rev-vdW-DF2 run on CCHCHCHC* dissociation into CHCHCHC* and C* on Ru(0001) finished: C–C distance at the transition state (breaking bond) = 2.26 Å, ν‡ (magnitude of the imaginary frequency, fixed slab) = 199 cm-1, net Bader charge of the adsorbate at the transition state = -1.18 e, ZPE(TS) − ZPE(reactant state) = -0.08 eV